With r²SCAN, we obtain for Au$_{8}$NiMg$_{2}$ (Immm, #71) a colour CIELAB (L*) of 87, a colour CIELAB (a*) of -2, a colour CIELAB (b*) of 8 and a colour CIELAB (C*) of 8. With r²SCAN, we obtain for InAu$_{3}$Pd (Cmcm, #63) a colour CIELAB (L*) of 80, a colour CIELAB (a*) of 8, a colour CIELAB (b*) of 6 and a colour CIELAB (C*) of 10. Calculations on AlB2-type Ga$_{2}$Ba with r²SCAN yield a colour CIELAB (L*) of 61, a colour CIELAB (a*) of 5, a colour CIELAB (b*) of -18 and a colour CIELAB (C*) of 18. Calculations on Cu$_{2}$Ni$_{3}$Sc$_{4}$ (C2/m, #12) with r²SCAN yield a colour CIELAB (L*) of 76, a colour CIELAB (a*) of 0.00, a colour CIELAB (b*) of 3 and a colour CIELAB (C*) of 3. With r²SCAN, we obtain for CaPdAu4 (F-43m) a colour CIELAB (L*) of 80, a colour CIELAB (a*) of 9, a colour CIELAB (b*) of 0.00 and a colour CIELAB (C*) of 9. Calculations on MoFeNiPt (I-4m2) with r²SCAN yield a colour CIELAB (L*) of 81, a colour CIELAB (a*) of 3, a colour CIELAB (b*) of -2 and a colour CIELAB (C*) of 3. Calculations on AlZnAu$_{2}$Mg (P3m1, #156) with r²SCAN yield a colour CIELAB (L*) of 79, a colour CIELAB (a*) of -1, a colour CIELAB (b*) of -4 and a colour CIELAB (C*) of 4. Calculations on Al$_{5}$Fe$_{2}$Hf (I4/mmm, #139) with r²SCAN yield a colour CIELAB (L*) of 79, a colour CIELAB (a*) of -1, a colour CIELAB (b*) of 4 and a colour CIELAB (C*) of 4. Calculations on GaZnAu$_{3}$ (P2$_{1}$/m, #11) with r²SCAN yield a colour CIELAB (L*) of 90, a colour CIELAB (a*) of 0.00, a colour CIELAB (b*) of 3 and a colour CIELAB (C*) of 3. Calculations on Mg2Ag3Zn (Cmmm) with r²SCAN yield a colour CIELAB (L*) of 81, a colour CIELAB (a*) of 3, a colour CIELAB (b*) of -12 and a colour CIELAB (C*) of 13. Calculations on Sn$_{4}$Ir$_{2}$Sr$_{3}$ (C2/m, #12) with r²SCAN yield a colour CIELAB (L*) of 72, a colour CIELAB (a*) of 1, a colour CIELAB (b*) of 1 and a colour CIELAB (C*) of 2. With r²SCAN, we obtain for AuPt$_{2}$Rh (R-3m, #166) a colour CIELAB (L*) of 87, a colour CIELAB (a*) of 0.00, a colour CIELAB (b*) of 5 and a colour CIELAB (C*) of 5. With r²SCAN, we obtain for Ba3Pt2Ga4 (C2/m) a colour CIELAB (L*) of 76, a colour CIELAB (a*) of 0.00, a colour CIELAB (b*) of 6 and a colour CIELAB (C*) of 7. Calculations on Co$_{2}$MoTi$_{3}$ (P4/mmm, #123) with r²SCAN yield a colour CIELAB (L*) of 79, a colour CIELAB (a*) of 1, a colour CIELAB (b*) of -1 and a colour CIELAB (C*) of 1. Calculations on Cu$_{4}$Ir$_{2}$La$_{3}$ (C2/m, #12) with r²SCAN yield a colour CIELAB (L*) of 79, a colour CIELAB (a*) of 0.00, a colour CIELAB (b*) of 1 and a colour CIELAB (C*) of 1. Calculations on Al$_{5}$IrNiLa (Imm2, #44) with r²SCAN yield a colour CIELAB (L*) of 78, a colour CIELAB (a*) of -1, a colour CIELAB (b*) of 3 and a colour CIELAB (C*) of 3. Calculations on Pd$_{6}$Sr$_{2}$Ge (C2/m, #12) with r²SCAN yield a colour CIELAB (L*) of 77, a colour CIELAB (a*) of 2, a colour CIELAB (b*) of 3 and a colour CIELAB (C*) of 4. With r²SCAN, we obtain for FeZr$_{3}$Sc$_{3}$Sb$_{2}$ (P-62m, #189) a colour CIELAB (L*) of 73, a colour CIELAB (a*) of 5, a colour CIELAB (b*) of 3 and a colour CIELAB (C*) of 6. Calculations on AuSc$_{2}$Si$_{3}$ (Fmmm, #69) with r²SCAN yield a colour CIELAB (L*) of 77, a colour CIELAB (a*) of -1, a colour CIELAB (b*) of 4 and a colour CIELAB (C*) of 4. With r²SCAN, we obtain for Ga$_{5}$ZnMg$_{2}$ (Pbam, #55) a colour CIELAB (L*) of 95, a colour CIELAB (a*) of 1, a colour CIELAB (b*) of 2 and a colour CIELAB (C*) of 2. With r²SCAN, we obtain for Sc3ZrP3 (P213) a colour CIELAB (L*) of 70, a colour CIELAB (a*) of 6, a colour CIELAB (b*) of 7 and a colour CIELAB (C*) of 10. Calculations on ZnFe$_{4}$ (Fmmm, #69) with r²SCAN yield a colour CIELAB (L*) of 79, a colour CIELAB (a*) of 1, a colour CIELAB (b*) of 5 and a colour CIELAB (C*) of 5. Calculations on ordered Ta$_{0.8}$Nb$_{0.2}$Ir (P4/mmm, #123) with r²SCAN yield a colour CIELAB (L*) of 76, a colour CIELAB (a*) of -3, a colour CIELAB (b*) of -6 and a colour CIELAB (C*) of 7. With r²SCAN, we obtain for Sn$_{2}$InAu (Cmcm, #63) a colour CIELAB (L*) of 91, a colour CIELAB (a*) of 0.00, a colour CIELAB (b*) of 0.00 and a colour CIELAB (C*) of 0.00. With r²SCAN, we obtain for Cu$_{2}$Hf$_{4}$S (C2/m, #12) a colour CIELAB (L*) of 75, a colour CIELAB (a*) of 1, a colour CIELAB (b*) of 7 and a colour CIELAB (C*) of 7. Calculations on AuIr$_{3}$La$_{2}$Si$_{4}$ (P-4m2, #115) with r²SCAN yield a colour CIELAB (L*) of 73, a colour CIELAB (a*) of 3, a colour CIELAB (b*) of 11 and a colour CIELAB (C*) of 11. With r²SCAN, we obtain for ScHfIrPt (F-43m) a colour CIELAB (L*) of 72, a colour CIELAB (a*) of 22, a colour CIELAB (b*) of 26 and a colour CIELAB (C*) of 34. With r²SCAN, we obtain for Rh$_{4}$CaSi$_{2}$ (P4$_{2}$/mnm, #136) a colour CIELAB (L*) of 81, a colour CIELAB (a*) of -1, a colour CIELAB (b*) of -3 and a colour CIELAB (C*) of 3. Calculations on BaPt2In2 (C2/c) with r²SCAN yield a colour CIELAB (L*) of 77, a colour CIELAB (a*) of 3, a colour CIELAB (b*) of 13 and a colour CIELAB (C*) of 13. With r²SCAN, we obtain for PdIr$_{3}$Ti$_{4}$ (Pmma, #51) a colour CIELAB (L*) of 77, a colour CIELAB (a*) of 2, a colour CIELAB (b*) of 2 and a colour CIELAB (C*) of 3. With r²SCAN, we obtain for Rh$_{5}$MgCa$_{2}$B$_{2}$ (P4/mbm, #127) a colour CIELAB (L*) of 76, a colour CIELAB (a*) of 0.00, a colour CIELAB (b*) of 2 and a colour CIELAB (C*) of 2. Calculations on Pt$_{2}$Ge (Pnma, #62) with r²SCAN yield a colour CIELAB (L*) of 80, a colour CIELAB (a*) of -1, a colour CIELAB (b*) of 3 and a colour CIELAB (C*) of 4.